Simulation summary

InLa3Te2 [Immm, orthorhombic] | r2SCAN+rVV10 | La-5d N(E_F) per eV per La atom: 0.34 | La-4f N(E_F) per eV per La atom: 0.058 | In-5s N(E_F) per eV per In atom: 0.002 | In-5p N(E_F) per eV per In atom: 0.45 | Te-5s N(E_F) per eV per Te atom: 0.003 | Te-5p N(E_F) per eV per Te atom: 0.039
Ca3Ir4Ga4 [I-43m] | r²SCAN | Ca-3d N(E_F) per eV per Ca atom: 0.20 | Ir-5d N(E_F) per eV per Ir atom: 0.46 | Ga-4s N(E_F) per eV per Ga atom: 0.054 | Ga-4p N(E_F) per eV per Ga atom: 0.29
Pt3ZrSi2 [C2/m, monoclinic] | r²SCAN | Zr-4d N(E_F) per eV per Zr atom: 0.54 | Pt-5d N(E_F) per eV per Pt atom: 0.21 | Si-3p N(E_F) per eV per Si atom: 0.16
Ca2La3NpN6 [P-1] | r²SCAN | Ca-3d N(E_F) per eV per Ca atom: 0.002 | La-5d N(E_F) per eV per La atom: 0.005 | La-4f N(E_F) per eV per La atom: 0.001 | Np-6d N(E_F) per eV per Np atom: 0.002 | Np-5f N(E_F) per eV per Np atom: 0.054 | N-2p N(E_F) per eV per N atom: 0.002
NiEuSi2 [Cmcm, orthorhombic] | r²SCAN | Eu-5d N(E_F) per eV per Eu atom: 0.41 | Eu-4f N(E_F) per eV per Eu atom: 0.97 | Ni-3d N(E_F) per eV per Ni atom: 0.32 | Si-3p N(E_F) per eV per Si atom: 0.23
Hg4TeSe2S [I-42m] | r2SCAN+rVV10 | Hg-5d N(E_F) per eV per Hg atom: 0.001 | Te-5s N(E_F) per eV per Te atom: 0.00 | Te-5p N(E_F) per eV per Te atom: 0.012 | Se-4p N(E_F) per eV per Se atom: 0.010 | S-3p N(E_F) per eV per S atom: 0.008
NiZrSc [Pnma, orthorhombic] | r²SCAN | Sc-3d N(E_F) per eV per Sc atom: 0.76 | Zr-4d N(E_F) per eV per Zr atom: 0.70 | Ni-3d N(E_F) per eV per Ni atom: 0.28
Ir2Ho3Ge3 [Cmcm, orthorhombic] | r²SCAN | Ho-5d N(E_F) per eV per Ho atom: 0.36 | Ir-5d N(E_F) per eV per Ir atom: 0.40 | Ge-4s N(E_F) per eV per Ge atom: 0.015 | Ge-4p N(E_F) per eV per Ge atom: 0.26
Ag5LiCl8 [I-4, tetragonal] | r²SCAN | Ag-4d N(E_F) per eV per Ag atom: 0.73 | Cl-3p N(E_F) per eV per Cl atom: 0.62
FeNi3Rh2 [C2/m] | r²SCAN | Fe-3d N(E_F) per eV per Fe atom: 0.50 | Ni-3d N(E_F) per eV per Ni atom: 0.82 | Rh-4d N(E_F) per eV per Rh atom: 0.75
Au2Ni3Sr [P6/mmm, hexagonal] | r²SCAN | Sr-4d N(E_F) per eV per Sr atom: 0.13 | Ni-3d N(E_F) per eV per Ni atom: 1.11 | Au-5d N(E_F) per eV per Au atom: 0.098
AlNi2Sc4Ge4 [C2/m, monoclinic] | r²SCAN | Sc-3d N(E_F) per eV per Sc atom: 0.41 | Ni-3d N(E_F) per eV per Ni atom: 0.46 | Al-3p N(E_F) per eV per Al atom: 0.11 | Ge-4s N(E_F) per eV per Ge atom: 0.007 | Ge-4p N(E_F) per eV per Ge atom: 0.18
Mo6YTe8 [R-3, rhombohedral] | r2SCAN+rVV10 | Y-4d N(E_F) per eV per Y atom: 0.32 | Mo-4d N(E_F) per eV per Mo atom: 0.77 | Te-5s N(E_F) per eV per Te atom: 0.015 | Te-5p N(E_F) per eV per Te atom: 0.36
La3CTe [P21/m, monoclinic] | r2SCAN+rVV10 | La-5d N(E_F) per eV per La atom: 0.67 | La-4f N(E_F) per eV per La atom: 0.048 | C-2p N(E_F) per eV per C atom: 0.079 | Te-5s N(E_F) per eV per Te atom: 0.005 | Te-5p N(E_F) per eV per Te atom: 0.063
Pd4Mg9Sc11 [Cmmm, orthorhombic] | r²SCAN | Sc-3d N(E_F) per eV per Sc atom: 1.36 | Pd-4d N(E_F) per eV per Pd atom: 0.086
Sr2Mg16Ag [R3m] | r²SCAN | Sr-4d N(E_F) per eV per Sr atom: 1.17 | Ag-4d N(E_F) per eV per Ag atom: 0.027